Task: estimate the HSE06 result for F7InLuSc [Amm2, orthorhombic] (remark: doubtful: it includes the strain energy of another functional's geometry).
Answer: Sc2InF7–Lu2InF7 mixing energy (Cmmm endmembers as reference) 8.846 meV atom⁻¹